Calculated properties

Within PET-OMat-S (machine-learned potential), C3 Hf1 Nb1 Ta1 (I4mm) is found to have a min. optical phonon freq. at Γ (imag. as negative) of 135.9 1/cm. Within SevenNet-l3i5 (machine-learned potential), C1 N2 Ti2 V1 (P3m1) is found to have a min. optical phonon freq. at Γ (imag. as negative) of 158.1 1/cm. Within PBEsol, TaNb4Ru5 (C2/m) is found to have a min. optical phonon freq. at Γ (imag. as negative) of 63.12 1/cm. Bi1 F4 Na1 (R-3m) was studied in PBE, where its min. optical phonon freq. at Γ (imag. as negative) equals 77.08 1/cm and its orientationally averaged electronic relative permittivity εr,∞ equals 2.703. C2 Hf1 Ta1 (P4/mmm) was studied in PBEsol, where its min. optical phonon freq. at Γ (imag. as negative) equals 162.5 1/cm. MnCo3 (Pmmm) was studied in PBE, where its min. optical phonon freq. at Γ (imag. as negative) equals 158.0 1/cm. Within EAM (force field), Co2 Fe1 Pt1 (C2/m) is found to have a min. optical phonon freq. at Γ (imag. as negative) of 101.2 1/cm. In2 Ni3 Sb2 (C2/m) was studied in PET-OMat-S (machine-learned potential), where its min. optical phonon freq. at Γ (imag. as negative) equals 84.70 1/cm. Within PBEsol, Ag2 Al1 Cu1 (Cm) is found to have a min. optical phonon freq. at Γ (imag. as negative) of 66.99 1/cm. Within PBEsol, Ge1 Ni1 Ru1 Si1 (P2_1) is found to have a min. optical phonon freq. at Γ (imag. as negative) of 113.4 1/cm. TiCuAl2 (P4/mmm) was studied in PBEsol, where its min. optical phonon freq. at Γ (imag. as negative) equals 156.3 1/cm. Pb5 S4 Se1 (R-3m) was studied in PBE, where its min. optical phonon freq. at Γ (imag. as negative) equals 28.06 1/cm. Ga1 In4 Sb5 (Cm) was studied in PBE, where its min. optical phonon freq. at Γ (imag. as negative) equals 34.49 1/cm. Within MACE-MPA-0 (machine-learned potential), Al1 Bi2 O6 Ti1 (R-3) is found to have a min. optical phonon freq. at Γ (imag. as negative) of 85.03 1/cm. Within MACE-MPA-0+D3(BJ) (machine-learned potential), Bi2 Sb2 Se3 Te3 (Pm) is found to have a min. optical phonon freq. at Γ (imag. as negative) of 45.07 1/cm. A 2D sheet of B1 N1 (Fmm2) (N = 3 layers) was studied in rev-vdW-DF2, where its min. optical phonon freq. at Γ (imag. as negative) equals -34.90 1/cm.